Calculated properties

W replacing Cu at the Σ5 [001](210) symmetrical tilt boundary of fcc Cu, W at one atom per 0.14 nm² of GB, loading along the GB normal at 0 K, no Poisson relaxation, 30-site bicrystal cell, narrowest dimension 3.6 Å, GB separation 12 Å, strain from clean bicrystal length L_0, σ > 0 in tension / DFT (r2SCAN) (remark: not fully relaxed) / normal component of stress at 27% extension 14.7 GPa